Simulation summary

We ran DFT-PBE on rhombohedral AlNi [R-3m] and found that its electronic density of states near the Fermi level (within about 0.2 eV) is 0.389 states/eV per atom and its mean carrier speed at the Fermi energy is 6.466 10⁵ m/s.